NbW3Mo6 (space group P21/m) by HSEsol → theoretical Eg 0.00 eV
Bi₃Sb₃S₂Te₇ (space group P1), freestanding sheet, 1 layer by r2SCAN+D4 → theoretical Eg 1.18 eV
Zr₂Se(112̄0) (space group P6₃/mmc), 3.5 Å film by HSE06 (remark: doubtful) → theoretical Eg 0.33 eV
In3FeIr4O14 (space group R-3m) by HSE06 (remark: doubtful) → theoretical Eg 0.00 eV